Simulation summary

- Hf₂OSe [P6₃/mmc]: HSE (remark: doubtful: it includes the strain energy of another functional's geometry) formation energy -1.50 eV atom⁻¹
- Li₂Be₂PBi [P4mm]: HSE lowest zone-centre optic mode frequency (negative when imaginary) 81.48 cm-1